DFT-PBEsol gives a single Al adatom on bare rutile TiO2(110) (remark: the same calculation in r2SCAN+rVV10 missed its lab check on barriers; the adatom is metastable, as it's lower once it enters or rearranges the surface; depends on the slab's thickness) a lowest hopping diffusion barrier of 0.697 eV and a ΔE_hop, second easiest direction of 1.979 eV. DFT-PBEsol gives a single Co adatom on the Cu(100) surface alloy with 25 at.% Ge in the outermost layer (remark: not checked against measurements; the adatom is metastable, as it's lower once it enters or rearranges the surface; the added element's arrangement is assumed) a lowest hopping diffusion barrier of 0.946 eV and an adatom–surface atom exchange barrier, E_ex of 0.206 eV.